{"formula": "tetragonal (P42/nmc) ZrO2 co-doped with 3.12 at.% Mg and 6.25 at.% Ta (cation basis)", "case": "zero stress, one Zr29Ta2MgO64 special quasirandom structure (SQS)", "xc": "r2SCAN+rVV10", "average bond length of Mg [angstrom]": 2.113}